Simulation summary

Crystal, Space group, Case, Theory, Remark, Substitution energy [eV]
Cd₆ZnSTe₆, #1, "Ga atom occupying a Cd lattice site (site 3 of 6), 1 in 12", PET-OMat-S (machine-learned potential), -, 0.6
palladium, #225, "Sb substitutional, 1 in 27", r2SCAN-L, doubtful: it includes the strain energy of another functional's geometry, -1.9